C32H22F10N2O6 (#2) by r²SCAN+rVV10 => average C Bader charge 0.42 e, average H Bader charge 0.15 e, average O Bader charge -1.23 e, average N Bader charge -1.34 e, average F Bader charge -0.67 e
RaTiO3 (radium titanium oxide) (#221) by r²SCAN shifted to the HSE06 gap => refractive index extrapolated to infinite wavelength 2.35, high-frequency dielectric constant 5.52, RI at 589 nm 2.47, reciprocal dispersive power 13, direct absorption onset at α = 1 μm⁻¹ 3.05 eV, calculated excess of the optical onset over the energy gap 0.01 eV
TiNiP (titanium nickel phosphide) (#189) by r²SCAN => ħω_p 2.60 eV, rms electron group velocity at EF 2.42 ×10⁵ m/s, λ × ρ0 18.5 ×10⁻¹⁶ Ω m², minimum plasma frequency 2.08 eV, maximum plasma frequency 3.41 eV, resistivity–mean free path product along the best axis 11.1 ×10⁻¹⁶ Ω m²
HoCrB4 (holmium chromium boride) (#55) by r²SCAN => n(Ho 5d) per atom summed over filled states 2.1, occupied Ho 5d band center relative to the Fermi level -4.09 eV, n(Cr 3d) per atom summed over filled states 4.9, occupied Cr 3d band center relative to the Fermi level -2.62 eV, n(B 2p) per atom summed over filled states 2.5, occupied B 2p band center relative to the Fermi level -4.44 eV
RbAmS4 (rubidium americium sulfide) (#125) by r²SCAN+rVV10 => shortest S–S distance 2.09 Å, first-neighbor distance r(Am–S) 2.90 Å, first-neighbor distance r(Rb–S) 3.41 Å
YInSe3 (yttrium indium selenide) (#160) by r²SCAN+rVV10 shifted to the HSE06 gap => calculated excess of the optical onset over the energy gap 0.24 eV, direct absorption onset at α = 10 μm⁻¹ 3.07 eV, α_direct at λ = 589 nm 3.0 per μm, maximum theoretical PV efficiency for a 0.5-micrometer-thick absorber (direct absorption only) 25.2 %
NaGd(NH2)4 (C2/c) by r²SCAN => mean atomic volume 9.9 A^3/atom
Ba2LaFeO5 (barium lanthanum iron oxide) (#14) by r²SCAN+U => single-crystal elastic constant C44 30.4 GPa, single-crystal elastic constant C55 36.8 GPa, single-crystal elastic constant C66 28.5 GPa, single-crystal elastic constant C15 5.1 GPa, single-crystal elastic constant C25 -0.6 GPa, single-crystal elastic constant C35 0.2 GPa